| compound | space group | method | remark | energy of mixing from InGaAs2 and InGaSb2 in the I-42d structure [meV/atom] |
|---|---|---|---|---|
| monoclinic In2Ga2SbAs3 | C2 | optB88-vdW | doubtful: it includes the strain energy of another functional's geometry | 12.85 |